First-principles data

We ran r²SCAN on tetragonal tantalum borate (TaBO4) (I41/amd) and found that its bulk modulus is 299 GPa.

We ran r²SCAN on FeRh4IrPt2 (P2/m) and found that its electrons per atom (filled shells, Pt 5d) is 8.9 and its band centre from the Fermi level (filled shells, Pt 5d) is -3.73 eV.

We ran r²SCAN on La5Cu4AuAl15 (I4mm) and found that its theoretical band gap is 0.0 eV.

We ran r2SCAN+U shifted to the HSE06 gap on triclinic Cr2Mn2Li3O8 (P-1) and found that its refractive index at long wavelengths is 2.13, its electronic permittivity is 4.54, its refractive index at 589 nm is 2.22, its birefringence at long wavelengths is 0.129, its birefringence at 589 nm is 0.153 and its onset of direct absorption at 1 per μm is 2.82 eV.